compound  space group  case  theory  mean atomic volume [Å³/atom]
GeSi2O6  C222  uniaxial strain ε = +0.8% along [100]  MACE-MPA-0 (machine-learned potential)  14.9